compound & symmetry & functional & result \\
\hline
Ba2PtBi6 & P-3m1 & r2SCAN+rVV10 & average atomic basin volume of barium from Bader analysis 28.0 Å³; average atomic basin volume of platinum from Bader analysis 25.0 Å³; average atomic basin volume of bismuth from Bader analysis 34.4 Å³ \\
YSbSe3 & R-3, #148 & r2SCAN+rVV10 & average atomic basin volume of yttrium from Bader analysis 15.7 Å³; average atomic basin volume of antimony from Bader analysis 22.3 Å³; average atomic basin volume of selenium from Bader analysis 35.3 Å³ \\